At the r2SCAN+rVV10 level, (cyclopentadienyl)tris(dimethylamido)hafnium adsorbed on a full inhibitor layer of benzenethiol (bound by PhSH → C6H5S* + ½ H2; 1.9 per nm²) on bare Ru(0001) (1.57 nm² cell) shows a closest H···H contact between the adsorbed molecule and the inhibitor layer of 2.05 Å, a height of the precursor Hf atom above the topmost heavy atom of the undisturbed layer of 4.1 Å and a net QTAIM (Bader) charge of the adsorbed species of 0.00 e.
According to ωB97M-V//r2SCAN+rVV10, the reaction C4H11O3Si* + H2O → Si(nBu)(OH)3 + OH* at a full inhibitor layer of butyltrihydroxysilane (bound by Si(nBu)(OH)3 + OH* → SiC4H11O3* + H2O; 4.2 per nm²) on non-crystalline HfO₂ with 6.7 surface OH groups per square nanometer (A = 1.19 nm² per cell) (remark: r2SCAN+rVV10 missed its lab check on layers' densities and losses; one patch of a glass that a learned potential made; the reference surface relaxed to a lower form) has a reaction energy before product desorption, relative to the separated reactants of -0.07 eV, a reaction energy from the separated reactants to the separated products of 1.43 eV and a desorption energy E_des of the gas-phase product of 1.51 eV.